Computed values

| formula | space group | case | theory | remark | result |
|---|---|---|---|---|---|
| CrAlZnS4 | Imma | - | DFT-r2SCAN | without LO-TO splitting | top zone-centre optical mode 422 cm-1 |
| CuY3SiS7 | P63 | mobile electrons | r2SCAN + SOC | - | S (300 K, doping 1e+18 cm⁻³) -524 μV K⁻¹; S (300 K, doping 1e+19 cm⁻³) -328 μV K⁻¹; S (300 K, doping 1e+20 cm⁻³) -148 μV K⁻¹; S (300 K, doping 1e+21 cm⁻³) -21 μV K⁻¹ |
| SrCaMgF6 | P-31c | - | DFT-r2SCAN | - | ν of the strongest IR band 366 cm-1; intensity of the strongest IR band 719 km/mol; combined IR intensity of all vibrational modes 2233 km/mol; maximum polar LO phonon wavenumber 528 cm-1 |
| huntite-type ytterbium aluminum borate | - | 300 K | DFT-r2SCAN | - | κ_L,a 5.4 W/(m K); b-direction phonon thermal conductivity k_ph 5.4 W/(m K); lattice thermal conductivity along [001] 6.6 W/(m K) |
| Al2BiLaO6 | Imm2 | 600 K | DFT-r2SCAN | - | lattice thermal conductivity 2.6 W/(m K); k_L (no isotope scattering) 2.6 W/(m K); lattice thermal conductivity κ_L for 100 nm grains 2.4 W/(m K); lattice contribution to the thermal diffusivity 0.76 mm²/s; heat capacity at constant volume (C_v) 3.48 MJ/(m³ K); C_v-weighted anharmonic phonon linewidth as % of frequency 7.9 |
| C3H5N5O3Zn | Cc | - | DFT-HSE06 | - | ion-clamped dielectric constant 2.72; index of refraction 1.65; optical anisotropy Δn 0.227; electronic zero-frequency reflectivity R(0) 0.060; electronic polarizability volume 13.9 Å³ per formula unit |
| BaNaP | P-62m | 600 K | r2SCAN+rVV10 | - | phonon frequency below which 50% of the heat is carried 43 cm-1; phonon frequency below which 90% of the heat is carried 133 cm-1 |
| cadmium germanium nitride (CdGeN2) | I-42d | mobile electrons | r2SCAN + SOC | - | S (600 K, doping 1e+18 cm⁻³) -340 μV K⁻¹; S (600 K, doping 1e+19 cm⁻³) -160 μV K⁻¹; S (600 K, doping 1e+20 cm⁻³) -51 μV K⁻¹ |
| Sr2MgSb2 | Cmc21 | - | r2SCAN+rVV10 | - | mean on-site interatomic force constant (IFC) for Sr 62 N/m; mean on-site interatomic force constant (IFC) for Mg 70 N/m; mean on-site interatomic force constant (IFC) for Sb 83 N/m |
| trititanium aluminide (Ti3Al) | P63/mmc | - | DFT-r2SCAN | - | temperature derivative of thermal pressure in the a direction at 300 K 3.0 MPa/K; ∂P_b/∂T at constant strain at 300 K 3.0 MPa/K; c-axis thermal pressure coefficient at 300 K 2.8 MPa/K |
| SnZn2SiN4 | I-4 | 600 K | DFT-r2SCAN | - | ω at 50% κ_ph accumulation (100 nm grains) 93 cm-1; ω at 90% κ_ph accumulation (100 nm grains) 148 cm-1 |
| Sr3SeS2 | Immm | p-type carriers | HSE06 + SOC | - | S (900 K, doping 1e+18 cm⁻³) 686 μV K⁻¹; S (900 K, doping 1e+19 cm⁻³) 489 μV K⁻¹; S (900 K, doping 1e+20 cm⁻³) 297 μV K⁻¹; S (900 K, doping 1e+21 cm⁻³) 141 μV K⁻¹ |